First-principles data

Experimentally, SiC (6H, P63mc) has a hole mass of 1 m_e (p-type, Hall measurements). When 21R-SiC (+1.6% biaxial strain in (0001), no Poisson relaxation) is calculated with GFN1-xTB (tight binding), the harmonic mean of the directional hole effective masses is 0.745 m₀.

We ran DFT (PBEsol) on SnSi3O8 (space group Pmmm, #47) (+2% biaxial strain in (001), no Poisson relaxation) and found that its harmonic mean of the directional hole effective masses is 1.397 m₀, its E(ε) − E(0) is 15.91 meV per atom and its mean biaxial stress (tension positive) is 14.11 GPa.

When CsKHCl (space group P4mm, #99) (+2.4% strain along [001], no Poisson relaxation) is calculated with optB88-vdW, the harmonic mean of the directional hole effective masses is 1.347 m₀, the E(ε) − E(0) is 1.589 meV per atom and the uniaxial stress (tension positive) is 0.621 GPa.

We ran DFT (r2SCAN) on Hf2N2Se (space group P-3m1, #164) (cell parameters taken from Hf2N2S) and found that its harmonic mean of the directional hole effective masses is 0.408 m₀, its isotropic shear modulus μ (Hill approximation) is 104.6 GPa, its VRH-averaged elastic modulus E is 269.6 GPa, its C11 is 345.2 GPa and its C12 is 180.1 GPa.